Crystal; Case; Theory; Remark; Stable charge with the Fermi level at the VBM of 4H-SiC [e]; Stable charge with the Fermi level at the CBM of 4H-SiC [e]
interstitial H near the interface of SiO2 on the polar faces of 4H-SiC (model 3); 5.0 Å into the 4H-SiC from interface 1, the Si face, (0001), of 4H-SiC against SiO2, bonded to 1 C + 1 Si at charge +1, bonded to 4 Si at charge -1; DFT-r2SCAN; "one site in one model; shallow levels aren't counted; its depth differs with its charge"; 1; -1